Computed values

v2-sregTM predicts that Y2AgGa (P4/mmm) (on the lattice of Y2CuGa) has a calculated energy band gap of 0.0 eV.
DFT-PBEsol predicts that MgFeF6 (R-3, rhombohedral) (+2.4% biaxial strain in the (0001) plane) has a calculated energy band gap of 0.0 eV.